First-principles data

At the MVS level, Mn2CuIn [No. 216] shows a net spin moment of 0.04 Bohr magnetons per atom.

At the TASK level, Ca2OsBiO6 [No. 148] shows a net spin moment of 0.30 Bohr magnetons per atom.

At the DFT (LDA) level, Fe3Si [Fm-3m] (+2.4% uniaxial strain along [001]) shows a net spin moment of 1.05 Bohr magnetons per atom. When unstrained Fe3Si (D0_3, Fm-3m) is measured, the saturation moment per atom is 1.27 μB (6.5 K, bulk, prepared at 800 C).

According to DFT-PBEsol, Mn4FeCoAl6 [Amm2] has a net spin moment of 0.65 Bohr magnetons per atom.

At the DFT (r2SCAN) level, MnFe5Pd2 [No. 47] (-2% biaxial strain parallel to (001)) shows a net spin moment of 2.39 Bohr magnetons per atom.

At the PBEsol+SOC level, CrCu2ZnN [No. 123] shows a net spin moment of 0.26 Bohr magnetons per atom.

At the DFT (r2SCAN) level, CaMg2CrSe4 [Fmmm] (remark: not the ground state) shows a net spin moment of 0.00 Bohr magnetons per atom.

According to DFT (LDA), FeI3 [No. 162] has a net spin moment of 0.81 Bohr magnetons per atom.

At the GAM level, LaIrCoO6 [No. 149] (at 8 GPa) shows a net spin moment of 0.33 Bohr magnetons per atom.

At the r2SCANh level, InMnGaCl6 [No. 149] (FM state) shows a net spin moment of 0.56 Bohr magnetons per atom.

At the DFT (LDA) level, VCuZn2 [No. 123] (remark: not the ground state) shows a net spin moment of 0.00 Bohr magnetons per atom.

At the HSEsol level, FeIn3 [No. 136] (lattice fixed to that of RuIn3) shows a net spin moment of 0.67 Bohr magnetons per atom.

At the BLYP level, NiPt [Amm2] (+1% uniaxial strain along [001]) shows a net spin moment of 0.56 Bohr magnetons per atom. In the lab, unstrained NiPt (disordered, Fm-3m) shows a saturation moment per atom of 0.25 μB (disordered, vibrating sample magnetometer).

According to DFT (LDA), Ni3In [No. 194] (at 12 GPa) has a net spin moment of 0.07 Bohr magnetons per atom.

At the hybrid DFT (HSE06) level, YMn3Al3GaO12 [No. 148] (moments aligned ↑↑↓) shows a net spin moment of 0.20 Bohr magnetons per atom.

At the DFT-PBEsol level, Ag5Pt4Ni [Pmmm] shows a net spin moment of 0.04 Bohr magnetons per atom.

According to DFT (r2SCAN), MnBi2S4 [No. 12] (↑↓↑↓ spin stacking of (001) planes) has a net spin moment of 0.00 Bohr magnetons per atom.

At the DFT-PBEsol level, MnRh2Ni6 [No. 12] shows a net spin moment of 0.64 Bohr magnetons per atom.

According to DFT (r2SCAN), TiCo2Ge [No. 225] has a net spin moment of 0.50 Bohr magnetons per atom. When it is measured, the saturation moment per atom is 0.5 μB (low temperature compared to Tc, SQUID magnetometry).

According to BEEF-vdW, Ru3Al2Co7 [No. 156] has a net spin moment of 0.61 Bohr magnetons per atom.

At the DFT (r2SCAN) level, Ba2MnGa2O6 [No. 166] (at 5 GPa) shows a net spin moment of 0.27 Bohr magnetons per atom.

At the r2SCAN+rVV10 level, Ir3Ni3Cd2 [No. 47] shows a net spin moment of 0.30 Bohr magnetons per atom.

According to PBEsol+SOC, MnIrNiAl [No. 47] has a net spin moment of 1.08 Bohr magnetons per atom.

At the DFT (LDA) level, TiTa4Fe5 [No. 123] (+2.4% biaxial strain parallel to (001)) shows a net spin moment of 0.35 Bohr magnetons per atom.